* SrPd2As2P2 [Immm, No. 71]: HSE06 bulk modulus B_0 87 GPa
* Co-Ni-Cu compound CoNi3Cu2 [Pmn2_1, No. 31]: PBEsol bulk modulus B_0 207 GPa
* TiIr2Al8 [Immm]: HSE06 bulk modulus B_0 143 GPa
* Nb-Au compound Nb2Au [Fmmm, No. 69]: HSE06 bulk modulus B_0 185 GPa
* Ta-V-Fe-Ir compound Ta2V4FeIr [Pm, No. 6]: PBEsol bulk modulus B_0 243 GPa
* LiCu2TaSeS3 [Cm, No. 8]: SevenNet-0 (machine-learned potential) bulk modulus B_0 21 GPa
* ZnCdGe2P2As2 [C2, No. 5]: r2SCAN bulk modulus B_0 73 GPa
* barium gold oxide (BaAuO2) [P6_3/mmc, No. 194]: MACE-MPA-0 (machine-learned potential) bulk modulus B_0 41 GPa